{"formula": "interstitial O near the interfaces of the HfO₂/SiO₂ stack on Si(001)", "case": "2.0 Å into the amorphous SiO2 from interface 2, the first interface of SiO2 with HfO2, bonded to 2 Hf + 1 Si at charge -2", "xc": "HSE06", "remark": "one site in one model; the defect moves or rebonds away from this site", "total spin magnetization in charge state -2 [μB]": 0.00, "distance from the O atom to its nearest bonded neighbor, Si, in the -2 charge state [Å]": 1.637, "intrinsic atomic orbital (IAO) partial charge of O in charge state -2 [e]": -0.82}
{"formula": "tetragonal AlTi", "sg": "P4/mmm", "case": "L1_0 structure, deformed only along the normal to (001), lattice in the plane held", "xc": "PBEsol", "true stress at 1.2% elongation [GPa]": 2.09, "true stress at 3% elongation [GPa]": 5.05}
{"formula": "HfSiO4", "sg": "I41/amd", "case": "Si on Hf's site next to Si on Hf's site, charge 0, atom: Si with 5 O at 1.69 to 1.88 Å, part of the defect", "xc": "r²SCAN", "ground-state q_Bader(Si) [e]": 3.22, "defect-induced change in the Bader charge on silicon [e]": 0.03}
{"formula": "the reaction SiH4* → SiH3* + H* on Ru/Si-terminated CsCl-type RuSi(110) precovered with 6.2 CO per nm²", "case": "0.97 nm² cell", "xc": "harmonic transition-state theory on optB88-vdW//rev-vdW-DF2", "remark": "the same calculation in rev-vdW-DF2 missed its lab check on clean surfaces' barriers", "log10 of the reverse rate coefficient in s⁻¹ per surface site at 300 °C, for unit coverages of the reacting species": 4.7, "log₁₀ of the reaction probability per gas-surface collision at 300 °C, without blocking by the layer": -1.8}
{"formula": "the transition state of the gas-phase reaction Hf(MeCp)2(CH3)2 + Si(OH)2(OSiH3)2 → Hf(OSi(OH)(OSiH3)2)(MeCp)2(CH3) + CH4", "case": "singlet path; second reactant: a molecular model of a geminal silanol; surface modeled: silica", "xc": "ωB97X-D3(BJ)", "forming H–C bond length [Å]": 1.58, "Mayer bond order of the forming H-C bond": 0.28}
{"formula": "amorphous LaAlO3", "case": "reaction Al-O + CH3OH → Al-OCH3 + H-O of one molecule with one Al-O bond, at one 1.75 Å bond picked as typical, with the attacked Al bonded to 4 O, and the leaving O to 2 Al and 2 La at angles of 85°, 121° and 126° to the bond", "xc": "r2SCAN+rVV10", "remark": "a learned potential made the glass; other bonds change too; the attacked bond doesn't fully break", "change in zero-point energy on reaction (from the free molecule and the empty glass) [eV]": 0.11}
{"formula": "hexagonal La2O3", "sg": "P-3m1", "case": "interstitial O next to interstitial O, charge -2, at a 6-fold site of O, C1 symmetry, local vibrational mode: the 3rd highest of 6", "xc": "r²SCAN", "remark": "its lab check passed, but had no case like this; may lie within the host's longitudinal optical band", "vibrational frequency in the harmonic approximation [cm^-1]": 582, "harmonic vibrational frequency (70-site supercell, single k-point) [cm^-1]": 592, "harmonic vibrational wavenumber after ¹⁶O → ¹⁸O substitution of both defect O atoms [cm^-1]": 578}
{"formula": "an O vacancy with added N near the interface of amorphous ZrO2 on amorphous Al2O3", "case": "0.1 Å into the amorphous Al2O3 from interface 1", "xc": "TASK", "remark": "one site in one model; a metastable level in HSE06; includes a wider rearrangement of the stack; the same calculation in HSE06 missed its lab check", "Et − Ev (0/-1), a-ZrO₂ [eV]": 0.97}
{"formula": "H interstitial defect in a-In-Ga-Sn-Zn-O (In:Ga:Sn:Zn = 2:1:1:2 at.)", "case": "145-atom supercell, sample 1", "xc": "r2SCAN + transition-state theory", "remark": "a learned potential made the glass; not checked against measurements", "H/D isotope effect on diffusivity (DH/DD) at 100 °C": 2.5, "H/D isotope effect on diffusivity (DH/DD) at 200 °C": 2.2, "H/D isotope effect on diffusivity (DH/DD) at 300 °C": 2.0, "H/D isotope effect on diffusivity (DH/DD) at 400 °C": 1.8}
{"formula": "amorphous In-Ga-Zn oxide (In:Ga:Zn = 2:3:1)", "case": "In atom (bonded to 4 O; to 5 O without the defect; 2.75 Å from the defect) at an O vacancy holding one H (charge +1; as H on metal; the missing O was bonded to 2 In and 2 Ga; nearest metals Ga at 1.9 Å, In at 2.3 Å, Ga at 2.5 Å, In at 2.8 Å and Ga at 3.6 Å)", "xc": "HSE06 on r2SCAN geometries", "remark": "such values missed their lab check, which had only other elements; a learned potential made the glass", "C_Q(¹¹⁵In) [MHz]": 217}
{"formula": "H-terminated Si(110) (one H per surface Si atom)", "case": "etch step (*Si)(*SiH)2Si(CH3) + H2O(g) → (*Si)(*SiH)Si(CH3)(OH) + *SiH2 (H2O breaking the Si-Si chain bond), simulation cell of 1.25 nm²", "xc": "r2SCAN+rVV10", "dipole change Δμ per cell along the outward surface normal (TS minus starting surface) [e Å]": -0.06, "TS Hirshfeld charge (reacting O atom) [e]": -0.25, "TS Hirshfeld charge (reacting H atom) [e]": 0.01, "change in outward dipole moment per cell from the initial surface to the adsorbed products [e Å]": 0.16}
{"formula": "AlN", "case": "Sb atom occupying a N lattice site, charge -1, spin 1/2, about Cs symmetry, nucleus: Al with 4 N at 1.86 to 1.93 Å and 1 Al at 2.63 Å, 2.63 Å from the atom with the most spin, mean of 2 alike", "xc": "DD-PBE0 on HSE06 geometries", "²⁷Al quadrupolar coupling constant [MHz]": 3.11, "Voronoi atomic spin population ρ [electrons]": 0.106}
{"formula": "Pb-doped GaAs (F-43m, 3.4×10²⁰ cm⁻³, 1.56% of Ga sites substituted)", "case": "periodically repeated neutral dopants, lattice constants fixed at the undoped r2SCAN values, no SOC", "xc": "r²SCAN", "remark": "not checked against measurements; its carriers are neither clearly free nor bound", "CB group velocity divided by that of the pristine host, corrected for supercell folding and taken at the level one electron per impurity atom would reach": 0.97, "conduction-band unfolding weight at the nominal Fermi energy for one electron per impurity [%]": 81, "lead admixture in the conduction band at the level reached if each dopant gave one electron [%]": 0.9, "host CB weight on the substitution site before doping (at EF for one electron per dopant) [%]": 0.9}
{"formula": "amorphous In-Ga-Zn oxide (In:Ga:Zn = 2:1:2)", "case": "O atom (of those within 4 Å) whose 1s level changes most at an O vacancy (charge 0)", "xc": "r2SCAN with a full core hole", "remark": "such values missed their lab check; a learned potential made the glass; some sites may ionize in a larger cell; some sites include a lasting rearrangement of the glass", "photon energy at which the O K-edge cross-section first reaches 0.25 Mb, averaged over the 3 sites bonded to 1 In and 2 Ga (1 eV broadening, calibrated to the measured ZnO peak) [eV]": 532.01, "O K-edge NEXAFS centroid position (528 to 548 eV, broadened by 1 eV, energy axis calibrated on the experimental ZnO peak, mean of 27 absorbing sites) [eV]": 538.56, "min E_centroid across 27 sites for O K-edge XAS (528–548 eV, 1 eV broadening, calibrated on the measured ZnO peak) [eV]": 538.13, "center of gravity of the O K-edge absorption spectrum between 528 and 548 eV (broadened by 1 eV, calibrated against the measured peak of ZnO, highest of 27 sites) [eV]": 539.17, "O K-edge centroid scatter (1σ, 27 sites) [eV]": 0.29}
{"formula": "antipolar orthorhombic (Pbca) HfO2 with Y on 3.12% of the cation sites and H on 1.56% of the anion sites", "case": "stress-free, one quasi-random Hf31YO63H cell", "xc": "r2SCAN+rVV10", "remark": "not checked against measurements", "energy relative to the polar orthorhombic Pca2_1 phase [meV per formula unit]": -17.2}
{"formula": "β-Si₃N₄(0001) surface with 6.0 NH₂ and 6.0 NH groups per nm²", "case": "etch step (*N)2(*NH)Si(NH2) + HF(g) + H2O(g) → (*N)2(*NH)SiF + H2O(g) + NH3(g) (HF replacing NH2, with H2O as the proton's relay), surface area of 1.50 nm² per cell", "xc": "rev-vdW-DF2//r2SCAN+rVV10", "remark": "r2SCAN+rVV10 missed its lab check on barriers; a lower path may exist", "ΔE‡ relative to the adsorbed state [eV]": 1.21, "TS energy relative to separated reactants [eV]": -0.14, "reverse barrier from the adsorbed products [eV]": 1.61}
{"formula": "the reaction AlH3(N(CH3)3)* → AlH3* + N(CH3)3* on Al/Ni-terminated NiAl(110) precovered with 2.4 dmap per nm²", "case": "1.64 nm² cell, dmap: 1-dimethylamino-2-propoxide", "xc": "optB88-vdW//rev-vdW-DF2", "remark": "the same calculation in rev-vdW-DF2 missed its lab check on clean surfaces' barriers; the layer has a lower arrangement that the search missed; the barrier may be far too high, as the path may not begin at the reactant's lowest pose; the clean surface's cell may differ in width; the clean surface's value is doubtful", "TS energy shift, covered minus clean surface, gas-referenced [eV]": 0.21}
{"formula": "amorphous indium zinc oxide with an atomic In:Zn ratio of 5:1", "case": "O atom (bonded to 4 In; 3.11 Å from the defect) at interstitial H (charge +1; as a hydroxyl; nearest metals In at 2.6 Å, In at 2.7 Å, In at 2.8 Å, In at 2.9 Å and In at 3.1 Å)", "xc": "HSE06 on r2SCAN geometries", "remark": "such values missed their lab check; a learned potential made the glass", "nuclear quadrupole coupling constant C_Q of ¹⁷O [MHz]": 1.21}
{"formula": "alpha-Al₂O₃", "sg": "R-3c", "case": "Pt at an interstitial site, spin magnetic moments of 1 and 0 μB in charge states +1 and 0, respectively", "xc": "HSE06", "E(1+/0) - E_VBM [eV]": 3.98, "E_CBM - E(1+/0) [eV]": 4.13}
{"formula": "reaction MoBr* + H* → Mo* + HBr* on Mo/Si-terminated tetragonal MoSi2(110)", "xc": "rev-vdW-DF2", "remark": "this method missed its lab check; a lower path, on which other bonds change too, may exist", "energy barrier measured from the isolated adsorbed reactants [eV]": 2.06}
{"formula": "amorphous In-Ga-Zn oxide (In:Ga:Zn = 5:1:3)", "case": "O atom (bonded to 2 In and 1 Zn; to 2 In and 2 Zn without the defect; 2.73 Å from the defect) at an O vacancy holding one H (charge -1; as H on metal; the missing O was bonded to 1 In, 1 Ga and 1 Zn; nearest metals Zn at 1.5 Å, In at 2.1 Å, Ga at 2.5 Å, Zn at 3.3 Å and Zn at 3.4 Å)", "xc": "HSE06 on r2SCAN geometries", "remark": "such values missed their lab check; a learned potential made the glass; it may ionize in a larger cell; metals trap two of the electrons, and in HSE06 such forms are almost never as stable as charge +1", "nuclear quadrupole coupling constant C_Q of ¹⁷O [MHz]": 6.09}
{"formula": "Zn/Zr co-substituted wurtzite AlN with cation-site fractions of 8.33% Zn and 8.33% Zr", "case": "(0001)-oriented film at +1% epitaxial strain, biaxial, one Al₄₀Zn₄Zr₄N₄₈ special quasirandom structure, uniform switching through the hexagonal layered (h-BN-type) phase", "xc": "PBEsol", "remark": "the same calculation in r2SCAN+rVV10 missed its lab check; real films switch at far lower fields", "homogeneous-switching coercive field from the path's steepest slope, forward [MV/cm]": 23.9, "backward intrinsic coercive field (maximum-slope estimate from the switching path) [MV/cm]": 24.1}
{"formula": "alpha-quartz GeO₂", "case": "defect pair of an Y atom occupying a Ge lattice site and H at an interstitial site, charge 0, C1 symmetry, local vibrational mode: the 2nd highest of 4, a bend or wag of H across its bond to O", "xc": "HSE06 at r2SCAN's lattice", "harmonic vibrational frequency (72-site supercell, single k-point) [cm^-1]": 1173}
{"formula": "antipolar orthorhombic (Pbca) Hf0.5Zr0.5O2 with Er on 6.25% of the cation sites and compensating vacancies on 1.56% of the O sites", "case": "clamped to the polar phase's (111) plane at -2% biaxial strain, in its own lowest orientation, one quasi-random Hf15Zr15Er2O63 cell", "xc": "PBEsol", "remark": "not checked against measurements", "ΔE vs. polar Pca21 film [meV per formula unit]": -10.9}